| formula | space group | case | theory | result |
|---|---|---|---|---|
| KSrRhH6 | F-43m | (110) surface, 5.4 Å film | rev-vdW-DF2 | valence band maximum below the vacuum level 4.92 eV |
| WPtAl | I-4m2 | substitutional Ge on the Al site (next to 6 Pt and 6 W), 1 in 8 | HSE | near-Fermi-level density of states (DOS, window half-width ≈ 0.4 eV) 0.340 states/eV per atom |
| Mg3AuZn8 | Cm | - | r²SCAN+SOC | near-Fermi-level density of states (DOS, window half-width ≈ 0.4 eV) 0.221 states/eV per atom |
| Cs3F2Cl | P-3m1 | - | GGA-PBEsol | bulk modulus K 21 GPa |